{"compound": "Ge4S3Te", "space_group": "C2/c", "method": "PET-OMat-S (machine-learned potential)", "remark": "doubtful: it relaxed to a cell whose proportions differ from the given one's by over 8%", "lowest optical phonon at the zone centre (negative if imaginary) [cm⁻¹]": -106.3}
{"compound": "K2N2F", "space_group": "C2/m", "method": "PET-MAD-S 1.6 (machine-learned potential)", "lowest optical phonon at the zone centre (negative if imaginary) [cm⁻¹]": 115.2}
{"compound": "Hg2PoTe", "space_group": "P4/mmm", "system": "uniaxial ε_[110] = +3%, ε⊥ = 0", "method": "GGA-PBEsol", "lowest optical phonon at the zone centre (negative if imaginary) [cm⁻¹]": 14.91}
{"compound": "La2AuAgSi2 (lanthanum gold silver silicide)", "space_group": "P-6m2", "method": "SevenNet-0 (machine-learned potential)", "lowest optical phonon at the zone centre (negative if imaginary) [cm⁻¹]": 62.48}
{"compound": "Na2PdCl6 (sodium palladium chloride)", "space_group": "R-3", "method": "r2SCAN+D3(BJ)", "lowest optical phonon at the zone centre (negative if imaginary) [cm⁻¹]": 53.94}
{"compound": "Ta3MgN", "space_group": "Cmcm", "method": "MACE-MPA-0 (machine-learned potential)", "lowest optical phonon at the zone centre (negative if imaginary) [cm⁻¹]": 57.95}
{"compound": "Y-Au-Al compound YAu5Al2", "space_group": "I4/mmm", "method": "PET-OMat-S (machine-learned potential)", "lowest optical phonon at the zone centre (negative if imaginary) [cm⁻¹]": 29.68}
{"compound": "Li-Pt-Pd compound Li3PtPd8", "space_group": "R-3m", "method": "GGA-PBEsol", "lowest optical phonon at the zone centre (negative if imaginary) [cm⁻¹]": 37.52}